Crystal; System; Theory; Remark; Transition-state energy of an earlier step on adsorption (relative to the separated reactants) [eV]
a-Al2O3 with an OH site density of 7.2 sites/nm²; reaction O-H* + SiHCl3 → O-SiHCl2* + HCl, supercell area of 1.11 nm²; r²SCAN+rVV10; "this method missed its lab check on barriers; a lower path may exist; an adduct forms first, over the path's highest saddle; one patch of a glass that a learned potential made; the slab has a lower form"; -0.42